Compound & Symmetry & Case & Method & Electron work function [eV] \\
\hline
HfTiS2Se2 & Pm & sheet, 2 layers & rev-vdW-DF2 & 5.67 \\
(001)-oriented monoclinic Y$_4$CTe$_2$ surface & C2/m & 14.6 Å film & r²SCAN & 2.73 \\
(110)-oriented tetragonal Y$_4$Au$_5$In surface & P4/mmm & 10.0 Å film & HSE & 3.37 \\
(0001)-oriented hexagonal RhCu$_3$Ga$_3$ surface & P6$_3$/m & 8.2 Å film & r²SCAN & 4.68 \\
CaZr4Zn5 & P4/mmm & (101) surface, 9.9 Å film & r2SCAN+rVV10 & 3.76 \\
(110)-oriented monoclinic Zr$_8$N$_3$O$_2$ surface & C2/m & 16.5 Å film & GGA-PBEsol & 3.08 \\
WMn2Si & Fm-3m & (110) surface, 4.1 Å film & WC & 4.65 \\
(110)-oriented tetragonal WTiO$_4$ surface & I4$_1$md & 11.9 Å film & HSE12 & 4.71 \\
Ti3Mo & Imma & (110) surface, 9.0 Å film & r²SCAN & 4.43 \\
(10$\bar{1}$0)-oriented rhombohedral Sc$_4$Rh$_2$CoPd surface & R$\bar{3}$m & 6.5 Å film & GGA-PBEsol & 3.41 \\
GaBiO4 & Cmmm & (100) surface, 9.9 Å film & GGA-PBEsol & 7.09 \\
(110)-oriented cubic VIrAl$_2$ surface & Fm$\bar{3}$m & 4.3 Å film & PBEsol+SOC & 4.50 \\
(110)-oriented tetragonal Ti$_2$CrZn surface & P4/mmm & 6.5 Å film & GGA-PBEsol & 4.40 \\
monoclinic NbTi$_2$SnS$_8$ & C2 & sheet, 2 layers & HSE06+D3(BJ) & 5.67 \\
Rh2Pd3 & - & (0001) film, about 11 Å thick ({111} on the underlying cubic axes), with Ru for the outermost Rh & GGA-PBEsol & 5.40 \\
(11$\bar{2}$0)-oriented rhombohedral Ta$_2$RuNiSi$_2$ surface & R3m & 6.1 Å film & r²SCAN & 4.41 \\